Simulation summary

crystal, space group, method, remark, net magnetic moment [μB per atom]
B2O6RbSb, "Pmn21, orthorhombic", r2SCAN meta-GGA, -, 0.00
Ge3Li4Ru5, "P3m1, trigonal", r2SCAN meta-GGA, the magnetic order is undecided, 0.00